First-principles data

Within harmonic phonons in HSE06+D3 (as a correction to r²SCAN+rVV10's), PbZrO3 (#14) (element: Zr) (remark: relaxed again to an a axis 7% shorter than its try's) is found to have a HSE06 rms displacement of Zr along one axis at 0 K of 0.0324 Å and a HSE06 rms displacement of Zr along one axis at 298 K of 0.069 Å.